[r2SCAN meta-GGA] LiAgZn4Al2O8 (Pm): bulk modulus B0 = 126 GPa
[r2SCAN meta-GGA] Zn3Rh2TiO8 (C2/m): bulk modulus B0 = 186 GPa
[r2SCAN meta-GGA] tin niobium oxide (SnNb8O21) (P2/c): bulk modulus B0 = 118 GPa
[r2SCAN meta-GGA] Zr3CoSi3 (Cmcm): bulk modulus B0 = 164 GPa
[r2SCAN meta-GGA] Na3AuGa4Si8O24 (P2): bulk modulus B0 = 133 GPa
[r2SCAN meta-GGA] lithium strontium technetium oxide (LiSr2TcO6) (I4/m): bulk modulus B0 = 99 GPa
[r2SCAN meta-GGA] Y4SiTe3 (P2/c): bulk modulus B0 = 62 GPa
[r2SCAN meta-GGA] Cu28SiO4 (P-43m): bulk modulus B0 = 144 GPa